Na3Sc(PO4)2 (space group C2/m)
functional: r²SCAN
hole effective mass along [010]: 2.0 m₀
hole effective mass at 22° from the normal to the ab plane: 3.0 m₀
hole mass 16° off [10−1]: 15 m₀